## wolfram [Im3̄m], -1% biaxial strain in the (111) plane
r²SCAN results
phonon-limited in-plane resistivity ρ_ab at room temperature: 4.793 μΩ·cm
phonon-limited resistivity along the c axis at room temperature: 4.923 μΩ·cm
λ: 0.255
electron mean free path λ (300 K): 19.84 nm
experiment: unstrained W (Im-3m): electron–phonon coupling constant 0.28 (bulk value); unstrained W (bcc, Im-3m): resistivity 5.6 μΩ cm (298 K), resistivity 5.6 μΩ cm

## NaBi [P4/mmm]
rev-vdW-DF2 results
mean Fermi speed: 9.939 10⁵ m/s